Within mBJ, Mg3SeTe2 (space group P3m1) is found to have a hole mass (harmonic mean over directions) of 0.603 m_e.